Simulation summary

Calculations on interstitially incorporated Mo in amorphous GeSe (ground-state site in each structural model, averaged over models) with DD-PBE0 on r2SCAN geometries (remark: not checked against measurements; a learned potential made the glass; charge or spin leaves the guest in some cells; an electronic state is unsure; inside a band) yield a trap level E_t − E_v (5+/4+) of -0.09 eV. With RPBE on r2SCAN+rVV10 geometries, we obtain for a shorted capacitor of tetragonal (P4mm) PbZr0.5Ti0.5O3 (001) between TiC(001) electrodes (16 cation planes thick, ending in (Zr,Ti)O2 below and PbO above, ordered alloy, rock-salt TiC strained to fit the film, abrupt single-domain model, at the top electrode) (remark: the same calculation in r2SCAN+rVV10 missed its lab check; the electrode is strained by up to 7.7%; carriers spilled into the film in r2SCAN+rVV10, so barriers and fields reflect a pinned band edge, not the interface; includes any change in the interface's bonding) a ferroelectric modulation of the electron barrier height (polarisation away from minus towards the electrode) of 1.58 eV. Calculations on an O vacancy near the interface of Al2O3 on GaN(0001) (2.7 Å into the amorphous Al2O3 from interface 1, the Ga face, (0001), of GaN against Al2O3) with HISS (remark: one site in one model; shallow levels aren't counted; includes a wider rearrangement of the stack; a nearby site is lower; a lower state of another sort isn't counted; a lower structure may be missing) yield an equilibrium charge state with E_F = E_VBM of GaN of 2 e and a stable charge state for the Fermi level at the GaN conduction band minimum of 0.00 e. Calculations on a bismuth–nitrogen defect pair (Bi(Ge)–N(Ge)) in germanium (at the measured lattice, charge 0, atom: Ge with 1 N at 1.95 Å and 3 Ge at 2.44 to 2.54 Å, 2.0 Å from the defect) with r2SCAN ΔSCF (remark: such values missed their lab check; one k-point can split like atoms by about 0.3 eV) yield a Ge 2p core-level binding energy shift from the defect-free crystal of 0.47 eV, an initial-state contribution to the Ge 2p core-level shift relative to the perfect crystal of 0.35 eV and a final-state term of the Ge 2p CLS (referenced to the defect-free bulk) of 0.12 eV. With r2SCAN, we obtain for an O atom (bonded to 1 In, 1 Ga and 2 Zn; to 1 In, 1 Ga and 1 Zn without the defect; 3.99 Å from the defect) at interstitial H (charge -1; as a hydroxyl; nearest metals Zn at 2.3 Å, Ga at 2.5 Å, In at 2.7 Å, In at 3.0 Å and Ga at 3.1 Å) in amorphous In-Ga-Zn oxide (In:Ga:Zn = 2:3:1) (remark: such values missed their lab check; a learned potential made the glass; it may ionize in a larger cell; metals trap two of the electrons, and in HSE06 such forms are almost never as stable as charge +1; includes a lasting rearrangement of the glass; the sign means little, as η is near 1) a ¹⁷O quadrupole coupling C_Q (eQV_zz/h) of 2.80 MHz and an EFG tensor asymmetry of 0.90. Calculations on an iridium dopant on a gallium site in α-gallium(III) oxide with DD-RSH-CAM yield a nearest-neighbour Ir–O distance, charge state +1 of 1.97 Å, an Ir dopant offset from the lattice site at q = +1 of 0.13 Å, a nearest-neighbour Ir–O distance, charge state 0 of 2.03 Å and an Ir dopant offset from the lattice site at q = 0 of 0.13 Å. With r2SCAN+rVV10, we obtain for an O atom (in C5HCuF6O2; bonded to C and Cu; one of 2 alike) of the adsorbed product of the step Si-H* + Cu(hfac)2 → Si-Cu(hfac)* + Hhfac on Si(100)-(2×1):H with H–Si–Si–H dimers (at a coverage of 0.85/nm²) (remark: the product may have lower forms) an internuclear distance of the oxygen-carbon bond of 1.26 Å, an internuclear distance of the oxygen-copper bond of 1.97 Å and a height h above the top non-H atom of the adsorbate-free slab of 2.6 Å. With RPBE on rescaled PBEsol geometries, we obtain for the step along [1-10] on the (110) surface of Rh (space group Fm-3m) (unreconstructed, one layer high, from the vicinal (3 3 -1) surface with terraces 5.7 Å wide) (remark: the same calculation in r2SCAN+rVV10 missed its lab check; not converged with the slab's thickness or the k-mesh) a step energy per repeat unit along the edge of -1 meV and an E_step per unit length of -0.4 meV/Å. With HSE06 on r2SCAN geometries, we obtain for an In atom (bonded to 5 O at 2.05 to 2.39 Å) in amorphous In-Zn oxide (In:Zn = 1:2) (defect-free, quenched sample 6) (remark: such values missed their lab check, which had only other elements; a learned potential made the glass) a ¹¹⁵In NMR quadrupolar coupling parameter C_Q of 266 MHz. Calculations on C on N's site next to S on N's site in BN (space group F-43m) (charge +1, spin 1/2, about Cs symmetry, nucleus: N with 4 B at 1.53 to 1.59 Å, 2.57 Å from the atom with the most spin, mean of 2 alike) with HSE06 yield an isotropic ¹⁴N hfcc of 3.27 MHz, a ¹⁴N dipolar HFCC A_dip (A∥ = A_iso + 2A_dip) of 1.65 MHz, a net unpaired spin inside the atomic Voronoi polyhedron of 0.025 electrons, an atomic s spin population ρ_s (PAW sphere) of 0.001 electrons and a p-orbital spin population in the atom's PAW sphere of 0.020 electrons. With r2SCAN, we obtain for monolayer AlInSe₃ in the α-In₂Se₃ structure with atomic sequence Se–Al–Se–In–Se from bottom to top (relative to the polar form with its fourfold metal at the bottom, AbCaB form (both metals sixfold, middle anion centred), on the polar lattice) (remark: not checked against measurements) a relative energy (polar phase set to zero) of 392.61 meV per 5-atom cell. Calculations on a C atom (in C4F5; bonded to C and F, and to O of the surface) of reacted hexafluorobutadiene (split into F (on Hf) and C4F5 (on O)) on hydroxylated monoclinic HfO₂(1̄11) slab carrying 2.3 terminal OH groups, 2.3 bridging OH groups and 2.3 H₂O molecules per square nanometer of surface (at a coverage of 0.76/nm²) with HSE06 ΔSCF on r2SCAN+rVV10 geometries (remark: its lab check passed, but had no case like this; other products may be lower) yield an E_B(C 1s) (adsorbate-free surface E_vac = 0, calibrated to one experimental line) of 293.42 eV. Calculations on a palladium dopant on a zirconium site in zircon (ZrSiO₄) with r2SCAN with HSE06 band edges yield a zero-phonon energy for electron capture at a centre of charge -1 of 3.31 eV, an E_rel (e⁻ capture at q = -1) of 1.08 eV, an average phonon energy for electron capture in charge state -1 of 83 meV, a HR factor S, lower limit (e⁻ capture, charge state -1) of 13.1, a classical activation energy for non-radiative electron capture by a centre of charge -1 of 1.15 eV and a photoluminescence linewidth at 300 K for recombination of a conduction-band electron with the defect in charge state -1 of 0.73 eV. Calculations on (Y, Al) co-substituted perovskite BaTiO₃ (1 Y on Ba sites and 1 Al on Ti sites per 8 formula units) (single SQS, zero stress, space group Cm, pseudocubic a ≤ b ≤ c) with PBEsol on r2SCAN+rVV10 geometries (remark: not checked against measurements) yield a mean Born effective charge Z*_aa of Ba of 2.79 e, an avg. Ba Born effective charge (BEC, bb component) of 2.79 e, a ⟨Z*_cc⟩ of Ba of 2.83 e, a mean Born effective charge Z*_aa of Y of 4.02 e, an avg. Y Born effective charge (BEC, bb component) of 4.02 e and a ⟨Z*_cc⟩ of Y of 3.85 e. Calculations on gaseous RuCpBr with ωB97X-D3(BJ) yield an electric dipole moment of 4.67 D. Calculations on an O atom (in CO; bonded to C) of reacted CO2 (split into O (on Al) and CO (on Al)) on bare Al(111) (coverage 0.91 per nm²) with r2SCAN on r2SCAN+rVV10 geometries (remark: other products may be lower) yield an initial-state Bader charge of O (no core hole) of -1.13 e, a q_Bader(O) with the core hole (hole charge included) of -0.75 e and a change in adsorbate Bader electron population from the ground state to the core-hole state (overestimates electron transfer) of 1.11. Calculations on a molybdenum dopant on an indium site in ordered In₀.₂₅Al₀.₇₅P (space group No. 215) (ordered alloy) with r2SCAN (remark: this charge state isn't settled) yield a nearest-neighbour Mo–P distance, charge state 0 of 2.43 Å and a Mo dopant offset from the lattice site at q = 0 of 0.08 Å. With r2SCAN, we obtain for an In atom (bonded to 6 O; 3.71 Å from the defect) at interstitial H (charge -1; as H on metal; nearest metals In at 1.8 Å, In at 2.1 Å, In at 2.4 Å, Zn at 3.0 Å and Zn at 3.1 Å) in indium zinc oxide (amorphous, 2 In per 1 Zn) (remark: such values missed their lab check, which had only other elements; a learned potential made the glass; usually not the lowest form at this charge) a ¹¹⁵In NMR quadrupolar coupling parameter C_Q of 277 MHz and an EFG tensor asymmetry of 0.60. With r2SCAN+rVV10, we obtain for WZ Ga₀.₆₇Sc₀.₃₃N(0001) between B-terminated ZrB₂(0001) plates with no voltage across them (8 cation planes, zigzag-chain ordered alloy of the minority cation, AlB₂-type ZrB₂ clamped to the film's in-plane lattice parameter, abrupt single-domain supercell, planes numbered from the interface facing the tail of P) (remark: not checked against measurements) an out-of-plane polar offset Δz(cation–anion) at cation plane 1 of 0.53 Å, an out-of-plane polar offset Δz(cation–anion) at cation plane 2 of 0.62 Å, an out-of-plane polar offset Δz(cation–anion) at cation plane 3 of 0.61 Å, an out-of-plane polar offset Δz(cation–anion) at cation plane 4 of 0.60 Å, an out-of-plane polar offset Δz(cation–anion) at cation plane 5 of 0.60 Å and an out-of-plane polar offset Δz(cation–anion) at cation plane 6 of 0.60 Å. Calculations on a surface Cu atom (bonded to H and 9 Cu; level with the adsorbate-free surface's top heavy atom; one of 2 alike) beside the adsorbed product of the step OH* → O* + H* (earlier: OH is adsorbed alone) on bare Cu(111) slab (at a coverage of 1.14/nm²) with PBEsol ΔSCF on r2SCAN+rVV10 geometries (remark: the product may have lower forms) yield a Cu 2p3/2 BE (vs. E_F, one-point calibration to experiment) of 932.73 eV and a ΔE_B(Cu 2p3/2) relative to the substrate line of -0.08 eV. With r2SCAN+rVV10, we obtain for the etch step (*O)2Si(OH)2 + H2O(g) → (*O)Si(OH)3 + *OH (H2O breaking the Si-O back bond, with a neighbouring group of the surface as the proton's relay; once the site has reacted with 1 H2O) on (101̄0) face of α-quartz SiO₂ carrying 7.6 vicinal silanol groups per nm² (1.31 nm² surface cell) a Si-O distance at the transition state (a bond that the reaction forms) of 1.76 Å, a transition-state O-H distance, shorter of the two bonds made of 1.21 Å, an O···H distance in the TS, longer of the two bonds that form of 1.56 Å, an O-H distance at the TS (shorter of the two bonds cleaved) of 1.02 Å, a transition-state O-H bond length, longer of the two bonds broken of 1.28 Å and a scissile Si–O bond length in the transition structure of 1.90 Å. Calculations on adsorbed Cl* on the (110) facet of tungsten (space group No. 229) (on unreconstructed stepped (5 4 1̄) with 11.6 Å terraces and step edges parallel to [11̄1], one Cl every 8.2 Å along the step direction) with r2SCAN+rVV10 on rescaled PBEsol geometries (remark: this method missed its lab check) yield a step binding energy (most stable step site vs. most stable terrace site, positive if the step is favored) of 0.67 eV, a step energy change Δβ per unit length (Cl moved from terrace to step) of -81 meV/Å, a log10 of the step-to-terrace site occupancy ratio (most stable site of each, dilute Boltzmann estimate at 25 °C) of 11.2, a log10 of the step-to-terrace site occupancy ratio (most stable site of each, dilute Boltzmann estimate at 200 °C) of 7.1 and a log10 of the step-to-terrace site occupancy ratio (most stable site of each, dilute Boltzmann estimate at 400 °C) of 5.0. With r2SCAN, we obtain for a Zn atom (bonded to 4 O at 1.93 to 2.06 Å) in gallium zinc oxide (amorphous, 1 Ga per 5 Zn) (quenched sample no. 5, free of defects) (remark: such values missed their lab check; a learned potential made the glass) a C_Q(⁶⁷Zn) of 13.7 MHz and an EFG tensor asymmetry of 0.48. Calculations on Ta_Ru in Ru(101̄1) (site depth 4.4 Å) with rev-vdW-DF2 (remark: this method missed its lab check on pure metals) yield a substitution energy E_sub (Ta on the Ru site, elemental solid reference states) of -0.75 eV.